DFT results

We ran r2SCAN+rVV10 on the band of the rock of CH3 bonded to N (the 3rd highest in wavenumber of 3 such; 2 modes per cell) at the reacting site after the step O-Hf(C5H5)(NMe2)2* → O-HfH(C5H5)(NMe2)* + MeN=CH2 (earlier: HfCp(NMe2)3 binds at O-H and loses NMe2 as HNMe2) on α-cristobalite SiO2(101) with 4.9 single silanols per nm² (1.6 nm² cell) (remark: not checked against measurements; the product may have lower forms) and found that its per-cell infrared absorption intensity for light polarized normal to the surface is 3.7 km/mol. When the band of the bend of SiH bonded to three C (10 modes per cell) at the reacting site before the step Si-H* + MoO2Cl2 → Si-MoO2Cl* + HCl on H/4H-SiC(0001) (1 ML, Si on-top sites) (cell area 1.0 nm²) is calculated with PBEsol (remark: not checked against measurements; rough, from few k-points), the integrated IR absorption intensity per cell, summed over both in-plane polarisations is 3300 km/mol.